AgCuZnGeTe4 [I-4], (110) surface; the study of adsorption in HSE06 (starting from r²SCAN's structures) (remark: at this coverage); hydrogen adsorption energy calculated with the HSE06 hybrid functional: 0.52 eV
NaRh4As3 [P4/mmm, #123], (102) surface plane; the study of adsorption in HSE06 (starting from r²SCAN's structures); hydrogen adsorption energy calculated with the HSE06 hybrid functional: -0.162 eV
CuZn2GaTe4 [I-42m, #121], (102) surface plane; the study of adsorption in HSE06 (starting from r²SCAN's structures) (remark: at this coverage); hydrogen adsorption energy calculated with the HSE06 hybrid functional: 0.69 eV
Co2Si-type Pd2Sn, (100) surface plane; the study of adsorption in HSE06 (starting from r²SCAN's structures); hydrogen adsorption energy calculated with the HSE06 hybrid functional: 0.00 eV; adsorption energy E_ads of CO calculated with the HSE06 hybrid functional: -1.134 eV; HSE06 adsorption energy of H relative to that of CO: 1.14 eV
Ag2CdO4 [I41/amd, #141], (001) surface plane; the study of adsorption in HSE06 (starting from r²SCAN's structures); hydrogen adsorption energy calculated with the HSE06 hybrid functional: -1.68 eV
InGaN2 [Pmc21, #26], (110) surface plane; the study of adsorption in HSE06 (starting from r²SCAN's structures); hydrogen adsorption energy calculated with the HSE06 hybrid functional: -1.31 eV
Al3BC3 [P63/mmc], (10-10) surface; the study of adsorption in HSE06 (starting from r²SCAN's structures); hydrogen adsorption energy calculated with the HSE06 hybrid functional: -0.03 eV
SrHfP2 [R-3m, #166], (10-14) surface plane; the study of adsorption in HSE06 (starting from r²SCAN's structures); hydrogen adsorption energy calculated with the HSE06 hybrid functional: 0.10 eV
FeB-type YNi [Pnma], (101) surface; the study of adsorption in HSE06 (starting from r²SCAN's structures); hydrogen adsorption energy calculated with the HSE06 hybrid functional: -0.77 eV; adsorption energy E_ads of CO calculated with the HSE06 hybrid functional: -2.376 eV; HSE06 adsorption energy of H relative to that of CO: 1.61 eV
Ac3Mg2Au3In [Amm2, #38], (001) surface plane; the study of adsorption in HSE06 (starting from r²SCAN's structures) (remark: on one of two sides that nearly tie); hydrogen adsorption energy calculated with the HSE06 hybrid functional: -0.40 eV; HSE06 adsorption energy of H relative to that of CO: 0.70 eV
ZrTi4N [C2/c, #15], (100) surface plane; the study of adsorption in HSE06 (starting from r²SCAN's structures); hydrogen adsorption energy calculated with the HSE06 hybrid functional: -1.354 eV
CaIrGa3 [Pm-3m, #221], (110) surface plane; the study of adsorption in HSE06 (starting from r²SCAN's structures) (remark: on one of two sides that nearly tie); hydrogen adsorption energy calculated with the HSE06 hybrid functional: -0.63 eV; difference in adsorption energies (H minus S) at the HSE06 level: 1.33 eV